half-Heusler LiMgSb(331) surface | r2SCAN+rVV10 | surface energy: 0.7 J/m²
Zr2CuGe4 in Amm2, (113) surface | DFT-r2SCAN | surface energy: 0.6 J/m²